{"formula": "Mn₂CoNiSb₂ (manganese cobalt nickel antimonide)", "sg": "No. 160", "xc": "LDA", "DOS near EF (about ±0.4 eV) [states/eV per atom]": 0.428, "spin polarization near EF [%]": 71.88, "largest atomic spin magnetic moment [Bohr magnetons]": 3.699}
{"formula": "Ti₅Ge₃ (titanium germanide)", "sg": "No. 193", "case": "neutral V(Ge) center, 32 atoms per supercell", "xc": "PBEsol", "DOS near EF (about ±0.4 eV) [states/eV per atom]": 0.863}
{"formula": "HfTi₂N₃ (hafnium titanium nitride)", "sg": "No. 164", "case": "neutral V(N) center (next to 6 Ti), 24 atoms per supercell", "xc": "PBE", "DOS near EF (about ±0.4 eV) [states/eV per atom]": 0.405}
{"formula": "cubic tantalum carbide", "case": "N(C) center, site fraction 1/16", "xc": "PBE", "DOS near EF (about ±0.4 eV) [states/eV per atom]": 0.293}
{"formula": "PdTa₂Te₃Se₃", "case": "sheet", "xc": "PBE", "DOS near EF (about ±0.4 eV) [states/eV per atom]": 0.220}
{"formula": "BaPtSb (barium platinum antimonide)", "sg": "No. 187", "case": "Fe(Pt) center, site fraction 1/8", "xc": "PBE", "DOS near EF (about ±0.4 eV) [states/eV per atom]": 0.565, "spin polarization near EF [%]": -10.97, "cell spin magnetic moment [Bohr magnetons]": 3.174, "largest atomic spin magnetic moment [Bohr magnetons]": 2.709}
{"formula": "fluorite-type CoSi2", "sg": "Fm-3m", "case": "neutral N interstitial, 24-atom cell", "xc": "PBE", "DOS near EF (about ±0.4 eV) [states/eV per atom]": 0.298}
{"formula": "Nb₆AlGa intermetallic", "sg": "No. 200", "case": "Zn(Ga) center, site fraction 1/4", "xc": "PBEsol", "DOS near EF (about ±0.4 eV) [states/eV per atom]": 1.237}